an extra Cl atom in amorphous Ta36Si14N50, in one cell, at the most stable site, with nearby atoms Ta 2.52, Ta 2.54, Ta 2.75, N 2.84, Ta 2.86, N 2.87, N 2.88 Å away / r2SCAN meta-GGA (remark: a most stable site has a host atom moved to another place, and a lower one may have been missed; a learned potential made the glass) / vibrational frequency of Cl in the fixed host (lowest of three modes) 213 cm⁻¹ / vibrational frequency of Cl in the fixed host (middle of three modes) 244 cm⁻¹ / vibrational frequency of Cl in the fixed host (highest of three modes) 303 cm⁻¹